Simulation summary

At the GGA-PBEsol level, the (0 1 0) Bi₂Sb₂Se₃Te₃ surface (Cm) (thickness t = 4.2 Å) (remark: doubtful: it includes the strain energy of another functional's geometry) shows an E_surf of 0.34 J m-2.
At the GGA-PBE level, the (11-20) AsCsF₆ surface (R-3) (thickness t = 3.7 Å) (remark: doubtful: it includes the strain energy of another functional's geometry) shows an E_surf of 0.06 J m-2.
According to LDA, the (11-20) AsIn₃Sb₂ surface (P3m1) (thickness t = 4.5 Å) (remark: doubtful: it includes the strain energy of another functional's geometry) has an E_surf of 0.48 J m-2.
At the GGA-PBEsol level, the (1 0 0) IrRu₃ surface (Imm2) (thickness t = 4.0 Å) shows an E_surf of 3.61 J m-2.
According to r²SCAN, the (11-20) surface of PtNi2Si6 (P-3m1) (5.9 Å film) (remark: doubtful: it includes the strain energy of another functional's geometry) has an E_surf of 1.30 J m-2.
At the r²SCAN level, the (1 0 0) Rh2O3(II)-type Al₂O₃ surface (thickness t = 7.1 Å) (remark: doubtful: it includes the strain energy of another functional's geometry) shows an E_surf of 1.45 J m-2. Measurements on Al2O3 (phase not stated) find a mean surface energy of 0.905 J/m² (face).
According to GGA-PBEsol, the (1 0 0) HfO₈Si₂Th surface (I-4m2) (thickness t = 6.9 Å) has an E_surf of 0.82 J m-2.
At the PET-MAD-S 1.6 (machine-learned potential) level, the (1 1 1) HgPt₃ surface (Pm-3m) (thickness t = 9.3 Å) shows an E_surf of 1.15 J m-2.